DFT results

With DFT-PBE, we obtain for trigonal ZrSiC2 (P3m1, #156) a compression modulus of 158 GPa.

Calculations on monoclinic Nb2TaPdSi4 (Pm, #6) with PET-OMat-S (machine-learned potential) yield a compression modulus of 164 GPa.

Measurements on BaTiO3 (Pm-3m) find a bulk modulus of 200 GPa (cubic perovskite). With DFT-PBE, we obtain for cubic perovskite BaTiO3 a compression modulus of 163 GPa.

Calculations on trigonal ordered CdSnS1.5Te0.5 (P3m1, #156) with PET-OMat-S (machine-learned potential) yield a compression modulus of 33 GPa.